AlB7N8 [Imm2], pressure: 1.5 GPa / r2SCAN+rVV10 / calculated min. direct gap 3.117 eV
ordered LiCl0.8Br0.2 [Immm], pressure: 2.5 GPa / PBE0@PBE / calculated min. direct gap 8.058 eV